First-principles data

MACE-MPA-0 (machine-learned potential) predicts that MoB2 (molybdenum diboride) (P63/mmc) has a formation energy of -0.45 eV/atom. Experiment gives MoB2 (phase not stated) a formation enthalpy of -23 kcal/mol (298 K). HSE06@PBE gives ordered Mg2ZrSn0.5Si0.5N4 (P1) (lattice parameters set to Mg4Ge2SnSiN8 values) a calculated smallest direct gap of 4.374 eV.